Computed values

low-cristobalite SiO2(101) (single-silanol coverage: 4.9 nm⁻²), band of the O-H stretch of weakly hydrogen-bonded OH bonded to Si (the higher in wavenumber of 2 such; 2 modes per cell) at the reacting site before the step O-H* + SiMe3(OEt) → O-SiMe2(OEt)* + CH4, cell area 1.6 nm² by rev-vdW-DF2 (remark: not checked against measurements) => infrared intensity per cell for polarization perpendicular to the surface 5.0 km/mol